Crystal  System  Theory  Remark  Standard ΔG at 25 °C [kJ/mol]
the aqueous conversion of [Ti(H2PO2)(OH)3(H2O)2] (distorted octahedral, singlet, ligand bound by 1 O) to [TiO(H2PO2)(OH)(H2O)2] (trigonal bipyramidal, singlet, ligand bound by 1 O)  balanced by liquid water; ligand, in any protonation state: hypophosphite  r²SCAN-D4/SMD//B3LYP-D4 with no outer waters  not checked against measurements  17.3
the aqueous conversion of [InCl4(H2O)2]⁻ (octahedral, singlet) to [InCl4(H2O)]⁻ (trigonal bipyramidal, singlet)  balanced by liquid water  ωB97M-V/SMD//B3LYP-D4 with 12 explicit outer waters and a learned potential's vibrations  not checked against measurements; unsure by about 10 kJ/mol  20.0
aqueous conversion of [Cu(NCS)(H2O)3] (distorted tetrahedral, singlet, ligand bound by 1 N) to [Cu(NCS)(H2O)2] (T-shaped, singlet, ligand bound by 1 N)  balanced by liquid water; ligand, in any protonation state: thiocyanate  PBE0-D3(BJ)/SMD//B3LYP-D4 with no outer waters  not checked against measurements  -11.5
aqueous conversion of [WO3(H3SiO4)]⁻ (tetrahedral, singlet, ligand bound by 1 O, protonated at O ×3) to [WO2(H3SiO4)(OH)2(H2O)]⁻ (octahedral, singlet, ligand bound by 1 O, protonated at O ×3)  balanced by liquid water; ligand, in any protonation state: silicate  ωB97M-V/SMD//B3LYP-D4 with 12 explicit outer waters and a learned potential's vibrations  not checked against measurements; unsure by about 10 kJ/mol  4.0